Calculated properties

With r2SCAN+rVV10 shifted to the HSE06 gap, we obtain for TlAgCd2Cl8 (P2/m) a refractive index at 589 nm in a direction 16° from the a axis of 2.10, a principal refractive index at 589 nm (axis inclined 17° to c) of 2.14 and a n_b(589 nm) of 2.15.
With r2SCAN+rVV10, we obtain for BiSn4Sb (No. 47) (remark: metallic, and in good metals electrons carry most of the heat) a ratio of bulk to shear moduli (K/G) of 2.51, a compressional wave velocity of 3.30 km s⁻¹, a shear sound velocity of 1.68 km s⁻¹, an average acoustic velocity of 1.89 km s⁻¹, a Debye temperature of 184 K and a theoretical minimum κ_L of 0.40 W m⁻¹ K⁻¹.